First-principles data

With HISS, we obtain for B_Si + H near the 4H-SiC/SiO2 interface (polar faces) (interface 1 (SiO2 on the silicon face, (0001), of 4H-SiC), 3.7 Å into the 4H-SiC) (remark: one site in one model; shallow levels aren't counted) a charge state stable throughout the bandgap of 4H-SiC of 0.00 e.